Simulation summary

The etch reaction GaF3(s) + 3 Htfac(g) → Ga(tfac)3(g) + 3 HF(g) (tfac = trifluoroacetylacetonate) of GaF3 bulk [R-3c] was studied in ωB97M-V//r2SCAN+rVV10 (remark: only r2SCAN+rVV10 has a lab check's verdict), where its net reaction energy per atom removed equals 1.23 eV.
The reaction Zr* + 4 F* + en(g) → ZrF4(en)(g) (en = ethylenediamine) at the added Zr atom (originally bonded to 6 F) on β-ZrF4(100) with one added ZrF4 unit (1.54 nm² cell) was studied in rev-vdW-DF2//r2SCAN+rVV10 (remark: not checked against measurements), where its net reaction energy per atom removed equals -0.35 eV.
Within HSE06-D3(BJ)//r2SCAN+rVV10, the reaction Al* + 3 F* + Al(CH3)3(g) → Al vacancy + AlF2(CH3)(g) + AlF(CH3)2(g) at a top Al atom (originally bonded to 6 F) on alpha-AlF3 (01-12), 6-fold coordinated site (1.92 nm² slab cell) (remark: r2SCAN+rVV10 missed its lab check on which materials etch) is found to have a net reaction energy per atom removed of 4.89 eV.
The reaction Hf* + 4 F* + 2 C2H6(g) → Hf vacancy + HfF2(C2H5)2(g) + 2 HF(g) at a top Hf atom (originally bonded to 6 F; already out on the surface, 6.3 Å from its lattice site) on fluorinated (-111)-oriented slab of monoclinic HfO2 with 18.3 × 10¹⁴ fluorine atoms per cm² (surface: rebuilt, cell area: 1.31 nm²) was studied in r2SCAN+rVV10 (remark: this method missed its lab check on which materials etch; the surface has many rebuilt forms, and lower ones may exist; the surface is metastable, as it has a lower form), where its net reaction energy per atom removed equals 7.45 eV.
Within r2SCAN+rVV10, the etch reaction BaF2(s) + pyridine(g) → BaF2(py)(g) (py = pyridine) of BaF2 bulk [Fm-3m] is found to have a net reaction energy per atom removed of 3.31 eV.
Within HSE06-D3(BJ)//r2SCAN+rVV10, the reaction Zn* + 2 F* + 2 Sn(acac)2(g) → Zn vacancy + Zn(acac)2(g) + 2 SnF(acac)(g) at a top Zn atom (originally bonded to 5 F) on ZnF2(101) slab (1.32 nm² slab cell) (remark: r2SCAN+rVV10 missed its lab check on which materials etch) is found to have a net reaction energy per atom removed of 1.93 eV.
The reaction Fe* + 2 Cl* + NH3(g) → Fe vacancy + FeCl2(NH3)(g) at a top Fe atom (originally bonded to 5 Cl) on FeCl2(10-14) slab (1.50 nm² slab cell) was studied in HSE06-D3(BJ)//r2SCAN+rVV10 (remark: not checked against measurements; includes a rearrangement of the surface; the vacancy's form may be peculiar to r2SCAN+rVV10), where its net reaction energy per atom removed equals 2.34 eV.
The reaction Sc* + 3 F* + SiBr4(g) → Sc vacancy + ScF2Br(g) + SiFBr3(g) at a top Sc atom (originally bonded to 6 F) on sixfold-coordinated site on ScF3(100) (1.62 nm² slab cell) was studied in HSE06-D3(BJ)//r2SCAN+rVV10 (remark: r2SCAN+rVV10 missed its lab check on which materials etch; includes a rearrangement of the surface; the vacancy's form may be peculiar to r2SCAN+rVV10), where its net reaction energy per atom removed equals 4.67 eV.
Within ωB97M-V//r2SCAN+rVV10, the reaction La* + 3 Cl* + 3 Hacnac(g) → La vacancy + La(acnac)3(g) + 3 HCl(g) (acnac = 4-iminopent-2-en-2-olate) at a top La atom (originally bonded to 8 Cl) on LaCl3(10-10) slab (1.96 nm² slab cell) (remark: r2SCAN+rVV10 missed its lab check on which materials etch) is found to have a net reaction energy per atom removed of 5.53 eV.
The etch reaction PbF2(s) + 2 Hacac(g) → Pb(acac)2(g) + 2 HF(g) of bulk PbF2 [Fm-3m] was studied in rev-vdW-DF2//r2SCAN+rVV10 (remark: only r2SCAN+rVV10 has a lab check's verdict), where its net reaction energy per atom removed equals 2.11 eV.
The reaction Al* + 3 F* + 3 Hdmae(g) → Al vacancy + Al(dmae)3(g) + 3 HF(g) (dmae = 2-dimethylaminoethoxide) at a top Al atom (originally bonded to 3 F and 3 O) on fluorinated α-Al2O3(0001) with 10.2 F/nm² (surface: rebuilt, cell area: 1.37 nm²) was studied in HSE06-D3(BJ)//r2SCAN+rVV10 (remark: r2SCAN+rVV10 missed its lab check on which materials etch; the surface has many rebuilt forms, and lower ones may exist), where its net reaction energy per atom removed equals 4.36 eV.
The reaction Fe* + 3 F* + Hhfac(g) → Fe vacancy + FeF2(hfac)(g) + HF(g) at a top Fe atom (originally bonded to 5 F) on fivefold site on the (01-12) surface of FeF3 (1.33 nm² slab cell) was studied in RPBE//r2SCAN+rVV10 (remark: r2SCAN+rVV10 missed its lab check on which materials etch), where its net reaction energy per atom removed equals 2.02 eV.
The reaction Ni* + 2 F* + 2 HCOOH(g) → Ni vacancy + Ni(HCOO)2(g) + 2 HF(g) at a top Ni atom (originally bonded to 5 F) on NiF2(110) slab (1.20 nm² slab cell) was studied in r2SCAN+rVV10 (remark: this method missed its lab check on which materials etch; another spin state is close in energy), where its net reaction energy per atom removed equals 4.83 eV.
Within HSE06-D3(BJ)//r2SCAN+rVV10, the reaction Zr* + 4 F* + 3 Ga(NMe2)3(g) → ZrF(NMe2)3(g) + 3 GaF(NMe2)2(g) at the added Zr atom (originally bonded to 6 F) on β-ZrF4(100) bearing one additional ZrF4 unit (1.54 nm² slab cell) (remark: r2SCAN+rVV10 missed its lab check on which materials etch) is found to have a net reaction energy per atom removed of 2.94 eV.
The reaction Sn* + 4 F* + 4 SiH4(g) → Sn vacancy + SnH4(g) + 4 SiH3F(g) at a top Sn atom (originally bonded to 5 O and 1 F) on fluorinated (110) surface of rutile SnO2 bearing 9.3 F atoms per nm² (1.29 nm² slab cell) was studied in rev-vdW-DF2//r2SCAN+rVV10 (remark: r2SCAN+rVV10 missed its lab check on which materials etch; sensitive to the slab's thickness; the last uptake includes an O atom's return to its site), where its net reaction energy per atom removed equals 1.68 eV.
Within rev-vdW-DF2//r2SCAN+rVV10, the reaction Mg* + 2 F* + 2 Zn(C2H5)2(g) → Mg vacancy + Mg(C2H5)2(g) + 2 ZnF(C2H5)(g) at a top Mg atom (originally bonded to 5 F) on MgF2(110) slab (1.58 nm² slab cell) (remark: r2SCAN+rVV10 missed its lab check on which materials etch) is found to have a net reaction energy per atom removed of 7.32 eV.
The etch reaction 1/2 Ga2O3(s) + 3 HCl(g) + 2 CH3CN(g) → GaCl3(CH3CN)2(g) + 1.5 H2O(g) of Ga2O3 bulk [C2/m] was studied in HSE06-D3(BJ)//r2SCAN+rVV10 (remark: only r2SCAN+rVV10 has a lab check's verdict), where its net reaction energy per atom removed equals -1.24 eV.
Within rev-vdW-DF2//r2SCAN+rVV10, the etch reaction LaF3(s) + 2 Hacnac(g) → LaF(acnac)2(g) + 2 HF(g) (acnac = 4-iminopent-2-en-2-olate) of LaF3 bulk [P-3c1] (remark: only r2SCAN+rVV10 has a lab check's verdict) is found to have a net reaction energy per atom removed of 4.22 eV.
Within ωB97M-V//r2SCAN+rVV10, the reaction Sn* + 4 F* + 3 H2O(g) → Sn vacancy + SnF(OH)3(g) + 3 HF(g) at a top Sn atom (originally bonded to 6 F) on SnF4(001) slab (1.65 nm² slab cell) (remark: r2SCAN+rVV10 missed its lab check on which materials etch) is found to have a net reaction energy per atom removed of 5.02 eV.
The etch reaction MnCl2(s) + 2 CH3SH(g) → Mn(SCH3)2(g) + 2 HCl(g) of MnCl2 bulk [R-3m] was studied in r2SCAN+rVV10, where its net reaction energy per atom removed equals 3.77 eV.
The reaction Cu* + Cl* + PMe3(g) → Cu vacancy + CuCl(PMe3)(g) at a top Cu atom (originally bonded to 3 Cl) on CuCl(110) (1.60 nm² cell) was studied in rev-vdW-DF2//r2SCAN+rVV10 (remark: not checked against measurements; the whole slab distorted, so it may not be the real surface), where its net reaction energy per atom removed equals 0.17 eV.
The reaction Mg* + 2 Cl* + CH3SH(g) → Mg vacancy + MgCl(SCH3)(g) + HCl(g) at a top Mg atom (originally bonded to 5 Cl) on MgCl2(10-14) slab (1.56 nm² slab cell) was studied in ωB97M-V//r2SCAN+rVV10 (remark: r2SCAN+rVV10 missed its lab check on which materials etch), where its net reaction energy per atom removed equals 4.29 eV.
The etch reaction CuBr(s) + CO(g) → CuBr(CO)(g) of CuBr bulk [F-43m] was studied in ωB97M-V//r2SCAN+rVV10 (remark: only r2SCAN+rVV10 has a lab check's verdict), where its net reaction energy per atom removed equals 0.81 eV.
The etch reaction Ni(s) + 2 HCl(g) + TMEDA(g) → NiCl2(TMEDA)(g) + H2(g) (TMEDA = tetramethylethylenediamine) of bulk Ni [Fm-3m] was studied in RPBE//r2SCAN+rVV10 (remark: only r2SCAN+rVV10 has a lab check's verdict), where its net reaction energy per atom removed equals -0.35 eV.
The etch reaction CdF2(s) + pyridine(g) → CdF2(py)(g) (py = pyridine) of CdF2 bulk [Fm-3m] was studied in r2SCAN+rVV10, where its net reaction energy per atom removed equals 2.30 eV.
The reaction Hf* + 4 F* + 4 SiH4(g) → Hf vacancy + HfH4(g) + 4 SiH3F(g) at a top Hf atom (originally bonded to 6 F) on amorphous HfF4 (1.39 nm² cell) was studied in HSE06-D3(BJ)//r2SCAN+rVV10 (remark: r2SCAN+rVV10 missed its lab check on which materials etch; one site of one small amorphous model), where its net reaction energy per atom removed equals 7.54 eV.
The reaction Pd* + 2 Cl* + 2 N2H4(g) → Pd vacancy + PdCl2(N2H4)2(g) at a top Pd atom (originally bonded to 4 Cl) on α-PdCl2(110) (1.55 nm² slab cell) was studied in RPBE//r2SCAN+rVV10 (remark: not checked against measurements), where its net reaction energy per atom removed equals -0.75 eV.
Within HSE06-D3(BJ)//r2SCAN+rVV10, the reaction Ca* + 2 HCOOH(g) → Ca vacancy holding 2 H + Ca(HCOO)2(g) at a top Ca atom (originally bonded to 5 O) on bare CaO(100) surface (1.37 nm² slab cell) (remark: r2SCAN+rVV10 missed its lab check on which materials etch) is found to have a net reaction energy per atom removed of 0.05 eV.
The reaction Y* + 3 HCl(g) + en(g) → Y vacancy holding 3 H + YCl3(en)(g) (en = ethylenediamine) at a top Y atom (originally bonded to 5 O) on bare bixbyite Y2O3(111) (1.94 nm² cell) was studied in rev-vdW-DF2//r2SCAN+rVV10 (remark: not checked against measurements), where its net reaction energy per atom removed equals -2.38 eV.
Within HSE06-D3(BJ)//r2SCAN+rVV10, the reaction Ca* + 2 F* + CO(g) → Ca vacancy + CaF2(CO)(g) at a top Ca atom (originally bonded to 7 F) on CaF2(111) slab (1.52 nm² slab cell) (remark: not checked against measurements) is found to have a net reaction energy per atom removed of 6.11 eV.
The reaction Sr* + 2 F* + 2 PEt3(g) → Sr vacancy + SrF2(PEt3)2(g) at a top Sr atom (originally bonded to 7 F) on SrF2(111) slab (1.29 nm² slab cell) was studied in ωB97M-V//r2SCAN+rVV10 (remark: not checked against measurements), where its net reaction energy per atom removed equals 5.31 eV.